HSE06 predicts that a tetragonal GaNb₄Ge(101) slab (space group P4/mcc, #124) (6.0 Å thick layer) has a work function of 3.88 eV.

HSE06 predicts that a (001) film of Ga₄Ir₂Sc₃ (~14 Å thick, indexed on the ordered crystal's axes, outermost Ga replaced by Zn) has a work function of 3.86 eV.

HSE06 gives the (010) surface of BaCo2Ga5 (space group Immm) (6.9 Å film) a work function of 3.81 eV.

r²SCAN+D3(BJ) gives a tetragonal Cu₅Mo(110) slab (space group P4/mmm, #123) (9.0 Å thick layer) a work function of 4.42 eV.

HISS predicts that an orthorhombic HfB(001) slab (space group Cmcm, #63) (11.2 Å thick layer) has a work function of 3.20 eV.

r2SCAN predicts that a tetragonal IrMnHf₂(110) slab (space group P4/mmm, #123) (11.2 Å thick layer) has a work function of 4.22 eV.

PBEsol gives a (100) film of Bi₃Pd₂Sr₂ (slab thickness of about 11 Å, surface indexed in the ordered cell) a work function of 3.14 eV.

r2SCAN gives a hexagonal Au₃Co₂Ti₃(101̄0) slab (space group P6̄2m, #189) (17.6 Å thick layer) a work function of 4.08 eV.

TM gives an orthorhombic NaO₃(110) slab (space group Imm2, #44) (13.4 Å thick layer) a work function of 4.32 eV.

r2SCAN gives a tetragonal AlGa₂AgLa(100) slab (space group I4̄m2, #119) (6.4 Å thick layer) a work function of 3.71 eV.

PBEsol gives an orthorhombic GaNiPt₄(010) slab (space group Cmmm, #65) (11.1 Å thick layer) a work function of 5.66 eV.

PBEsol gives a tetragonal Ga₅Hf₂(100) slab (space group P4/mbm, #127) (4.7 Å thick layer) a work function of 3.91 eV.